{"compound": "bare (-111) surface of monoclinic HfO2", "system": "surface O atom (bonded to 3 Hf; 0.5 Å below the surface's top heavy atom; one of 6 alike)", "method": "PBEsol ΔSCF on r2SCAN+rVV10 geometries", "remark": "its lab check passed, but had no case like this", "O 1s CEBE (vs. vacuum, calibrated to one measured line) [eV]": 535.34, "O 1s binding energy shift relative to the substrate peak [eV]": -0.31}
{"compound": "a-SiO2 functionalized with OH at 4.1 groups/nm²", "system": "surface O atom (bonded to Si, and to Zr of the adsorbate; 0.5 Å below the adsorbate-free surface's top heavy atom; one of 2 alike) beside the adsorbed product of the step O-H* + O-ZrCl3* → (O)2ZrCl2* + HCl (earlier: ZrCl4 binds at O-H and loses Cl as HCl), adsorbed at a surface density of 0.69 × 10¹⁴ per cm²", "method": "HSE06 ΔSCF on r2SCAN+rVV10 geometries", "remark": "its lab check passed, but had no case like this; one small patch, and a learned potential made the glass; the surface is metastable, as it has a lower form; the product may have lower forms", "O 1s core-level binding energy (CLBE, from the surface's pre-adsorption vacuum level, aligned to one measured peak) [eV]": 537.52, "O 1s binding energy shift relative to the substrate peak [eV]": -0.65}
{"compound": "a-Al2O3 functionalized with OH at 7.2 groups/nm²", "system": "surface O atom (bonded to 2 H and Al; donating an H bond to I; 0.1 Å below the adsorbate-free surface's top heavy atom) beside reacted HI (split into I (with no bond to the surface) and H (on O)), adsorbed at a surface density of 0.90 × 10¹⁴ per cm²", "method": "r2SCAN ΔSCF on r2SCAN+rVV10 geometries", "remark": "its lab check passed, but had no case like this; one small patch, and a learned potential made the glass; the surface is metastable, as it has a lower form; other products may be lower", "O 1s core-level binding energy (CLBE, from the surface's pre-adsorption vacuum level, aligned to one measured peak) [eV]": 539.43, "O 1s binding energy shift relative to the substrate peak [eV]": 3.39, "initial-state contribution to the O 1s core-level shift relative to the substrate peak [eV]": 2.33, "final-state contribution to the O 1s core-level shift relative to the substrate peak [eV]": 1.06}